Calculated properties

tetragonal TaCoNi2 (100) (I-4m2, no. 119), t_film = 5.4 Å
functional: MS-PBEl
work function: 4.37 eV

monoclinic CoNi5 (001) (P2/m, no. 10), t_film = 6.0 Å
functional: r2SCAN
work function: 4.84 eV

rhombohedral Ca3La2 (11-20) (R-3m, no. 166), t_film = 7.5 Å
functional: r2SCAN
work function: 2.78 eV

monoclinic Ni2AuAgSn4 (010) (C2/m, no. 12), t_film = 4.1 Å
functional: r2SCAN+rVV10
work function: 4.59 eV